DFT results

compound	space group	theory	ε′(633 nm)	imaginary permittivity ε″ at 633 nm
cubic Ta3Ti3N	Fd-3m	DFT (r2SCAN)	1.1	27
hexagonal In3PtIr2Y3	P-62m	DFT (r2SCAN)	-0.10	11
tetragonal Sn6Ni4Y	I-42m	DFT (r2SCAN)	3.1	24
La8AuIn2	C2/m	DFT (r2SCAN)	-8.4	24
SrPd4BiAs2	P4/mmm	DFT (r2SCAN)	-1.7	11
rhombohedral Au3Mg4As	R-3m	DFT (r2SCAN)	-18	14
orthorhombic Al4Pd2Sc	Pnma	DFT (r2SCAN)	-2.7	17
monoclinic La3NSe2	C2/c	r2SCAN+rVV10	1.5	1.9
trigonal Ga2CuRh3	P-3m1	DFT (r2SCAN)	0.36	17
orthorhombic InPtSr2	Amm2	DFT (r2SCAN)	-4.3	8.3
hexagonal Al3CuLa3Ge2	P-62m	DFT (r2SCAN)	4.5	30
BaNi2In	R-3m	DFT (r2SCAN)	-1.2	13
tetragonal Pt2IrFe5	I4/mmm	DFT (r2SCAN)	-1.6	22
orthorhombic W4Ta3Ti	Immm	DFT (r2SCAN)	0.11	22
AuIn2Se	Cmc21	r2SCAN+rVV10	6.1	18
orthorhombic Zn3PtNb12	Pmmm	DFT (r2SCAN)	-6.7	29
hexagonal SnInIr2Mg4	P-6m2	DFT (r2SCAN)	-4.0	16
orthorhombic InNi2Sm2	Cmmm	DFT (r2SCAN)	-4.4	18
tetragonal Co4Mn3Sb	I4/mmm	DFT (r2SCAN)	16	10
La3AuN	Ima2	r2SCAN+rVV10	-1.7	15
tetragonal PbPd2Y2	P4/mbm	DFT (r2SCAN)	1.3	18
tetragonal GaAuY2	P4/mmm	DFT (r2SCAN)	-5.8	21
La2Sb2TeS	P4mm	r2SCAN+rVV10	3.1	4.1
orthorhombic CuPd2Sr2	Immm	DFT (r2SCAN)	-2.3	11
tetragonal Ru2ErGe2	I4/mmm	DFT (r2SCAN)	5.5	16
orthorhombic Ga4Sc2Ca	Immm	DFT (r2SCAN)	-2.3	16
Sc5TiNi6	Immm	DFT (r2SCAN)	-0.08	9.1
orthorhombic Ti3LiN4	Cmmm	DFT (r2SCAN)	9.7	6.3
Th2FeB10	Pbam	DFT (r2SCAN)	7.8	12
cubic CuFeSc2	Fm-3m	DFT (r2SCAN)	-9.8	17
hexagonal HgAgAc	P-6m2	DFT (r2SCAN)	-14	13
HfNi6Sn	P4/mmm	DFT (r2SCAN)	-14	28